Simulation summary

crystal	space group	system	method	remark	result
FeZn2Al6	P-62m	-	BEEF-vdW	-	N(E) within ~0.4 eV of E_F 0.452 states/eV per atom
tetragonal Ge6SiSn	I-4	C substituting for Ge (site 3 of 3), 1 out of 24	r²SCAN0	-	calculated largest eigenvalue gap in the neighborhood of the Fermi level 1.283 eV; calculated energy of the lowest unoccupied state relative to the highest occupied state 1.283 eV
tetragonal Cs2GeI4	I4/mmm	-	PET-OMat-S+D3(BJ) (machine-learned potential)	without LO-TO splitting	highest phonon wavenumber at q = 0 (without LO–TO splitting) 90 cm-1
YSi3	I4/mmm	Ru substituting for Y (17-fold site), 1 in 8	DFT-PBEsol	-	N(E) within ~0.4 eV of E_F 0.377 states/eV per atom
tetragonal FePPd(100) slab	P4/nmm	t_film = 9.0 Å	DFT (r2SCAN)	-	magnetic moment 0.69 μB per atom
MgHg3Se2Te2	Pmm2	neutral Te-on-Hg antisite (next to 4 Se), 32-atom cell, from the pure elements	PET-OMAD-S (machine-learned potential)	-	E_form 1.38 eV
monoclinic AsCuF5	C2/c	-	rVV10	not the ground state	largest local spin magnetic moment μ_spin 0.730 μB
monoclinic CdMgSeTe	Cc	neutral Xe at an interstitial site, calculated in a cell of 32 atoms	DD-RSH-CAM	-	calculated largest eigenvalue gap in the neighborhood of the Fermi level 2.236 eV; calculated energy of the lowest unoccupied state relative to the highest occupied state 2.236 eV